Computed values

1. zinc-blende gallium phosphide [F$\bar{4}$3m, No. 216], Sb dopant on a Ga site (SbGa), charge -1, spin 1/2, about C3v symmetry, nucleus: Ga with 4 P at 2.36 Å, 8.34 Å from the atom with the most spin, mean of 3 alike: r²SCAN on HSE06 geometries N↑ − N↓ in the atom's Voronoi cell 0.006 electrons
2. beta-Si3N4 [P63/m], Al on Si's site next to Ti on Si's site, charge 0, spin 1/2, about C1 symmetry, nucleus: Si with 4 N at 1.73 to 1.74 Å, 3.34 Å from the atom with the most spin: HSE06 N↑ − N↓ in the atom's Voronoi cell 0.000 electrons, local s-channel spin population (PAW-sphere projection) -0.001 electrons, spin-up minus spin-down p occupation in the atom's PAW sphere -0.001 electrons, d-projected spin magnetization within the atom's PAW sphere 0.001 electrons
3. monoclinic ZrO2 [P21/c], Ga on Zr's site next to a vacancy of O, charge 0, spin 1/2, on the O site with 3 Zr at a mean 2.09 Å, about C1 symmetry, nucleus: Zr with 6 O at 2.04 to 2.26 Å, with the most spin: PBEsol on HSE06 geometries (remark: this charge is never the stable one) N↑ − N↓ in the atom's Voronoi cell 0.262 electrons
4. ordered Hf$_{0.5}$Zr$_{0.5}$O$_2$ [Pc, No. 7], Sc-vacancy pair (ScHf–VO), polar orthorhombic phase, Hf and Zr in alternate (001) planes, charge 0, spin 1/2, on the O site with 2 Hf and 1 Zr at a mean 2.11 Å, about C1 symmetry, nucleus: Hf with 6 O at 2.02 to 2.22 Å, 3.61 Å from the atom with the most spin: DD-PBE0 on HSE06 geometries N↑ − N↓ in the atom's Voronoi cell 0.153 electrons